DFT results

AgPSe3 [C2/m] was studied in r²SCAN+rVV10, where its effective mass of electrons equals 0.76 m_e.

NbIrSn [F-43m] was studied in r2SCAN, where its effective mass of electrons equals 0.28 m_e.

Within r²SCAN+rVV10, tetragonal InMn2CuSe4 [I-42m] is found to have an effective mass of electrons of 0.26 m_e.

triclinic BiLi2S3 [P-1] was studied in r2SCAN, where its effective mass of electrons equals 0.38 m_e.